Li3In2 (space group R-3m) | r2SCAN | magnetic moment: 0.00 μB/atom
Ag8BiRh7S16 (space group Cm) | r2SCANh | magnetic moment: 0.00 μB/atom
Cu8HgBe15Ga8Te32 (space group P-4) | HSEsol | magnetic moment: 0.00 μB/atom
Nd2Fe15Co2 (space group R-3m) | r2SCAN (remark: 4f moments left out) | magnetic moment: 2.22 μB/atom
YCuSi (space group P63/mmc) | r2SCAN | magnetic moment: 0.00 μB/atom
Ta2Ni3Ru3 (space group P-6m2) | r2SCAN (remark: the magnetic order is undecided) | magnetic moment: 0.11 μB/atom
HgZn2Te2S (space group Cmc21) | r2SCAN+rVV10 | magnetic moment: 0.00 μB/atom
Zr2CoCuGe2 (space group P21/m) | r2SCAN | magnetic moment: 0.00 μB/atom
HfRhSn (space group P-62m) | r2SCAN | magnetic moment: 0.00 μB/atom
Ba3Sc(CO3)F7 (space group Cmcm) | r2SCAN+rVV10 | magnetic moment: 0.00 μB/atom
tetragonal TlSe (space group I4/mcm) | r2SCAN | magnetic moment: 0.00 μB/atom
Ca2GaSbO6 (space group P21/c) | r2SCAN | magnetic moment: 0.00 μB/atom
ZrMoN (space group P4/nmm) | r2SCAN | magnetic moment: 0.00 μB/atom
PrPd5Al2 (space group I4/mmm) | r2SCAN (remark: 4f moments left out) | magnetic moment: 0.00 μB/atom
Ca3Ni2O7 (space group Cmc21) | r2SCAN+U (remark: the magnetic order is undecided) | magnetic moment: 0.00 μB/atom
BaCe2O4 (space group Pnma) | r2SCAN (remark: the magnetic order is undecided) | magnetic moment: 0.29 μB/atom
Ba8Ca7HgMo8F56 (space group P1) | r2SCAN+U (remark: the magnetic order is undecided) | magnetic moment: 0.30 μB/atom
Rh7ReSe36Cl24 (space group P1) | r2SCAN+rVV10 (remark: the magnetic order is undecided) | magnetic moment: 0.03 μB/atom
Hf6Al2N (space group Fm-3m) | PBEsol | magnetic moment: 0.00 μB/atom
Hf3Al (space group Cmcm) | r2SCAN | magnetic moment: 0.00 μB/atom
Cu5Si (pentacopper silicide) (space group R32) | r2SCAN | magnetic moment: 0.00 μB/atom
DyRhGe (space group Pnma) | r2SCAN (remark: 4f moments left out) | magnetic moment: 0.00 μB/atom
TiNi4As2 (space group P42/mnm) | r2SCAN | magnetic moment: 0.10 μB/atom
K16Bi7GaCl40 (space group Cm) | HSEsol | magnetic moment: 0.00 μB/atom
LaSnSe3 (space group P21/c) | r2SCAN+rVV10 | magnetic moment: 0.00 μB/atom
TaCu3 (space group P4/mmm) | r2SCAN | magnetic moment: 0.00 μB/atom
CdI2-type magnesium iodide | r2SCAN+rVV10 | magnetic moment: 0.00 μB/atom
Bi3Al5O12 (space group Ia-3d) | HSE06 | magnetic moment: 0.00 μB/atom
Ca16V15MoO48 (space group P-1) | r2SCAN+U (remark: the magnetic order is undecided) | magnetic moment: 0.11 μB/atom
Ca3MgO4 (space group Pm-3m) | HSE06 | magnetic moment: 0.00 μB/atom
Ag3TaS4 (space group P-43m) | r2SCAN | magnetic moment: 0.00 μB/atom
KCuHfS3 (space group Cmcm) | HSE06 | magnetic moment: 0.00 μB/atom